Within HSE06-D3//r²SCAN+rVV10, adsorbed GeCl₄ on alpha-cristobalite SiO₂(101), 4.9 single SiOH/nm² (molecularly adsorbed at 0.61 per nm²) (remark: the same calculation in r2SCAN+rVV10 missed its lab check) is found to have a binding energy to the surface (negative if bound) of -0.51 eV.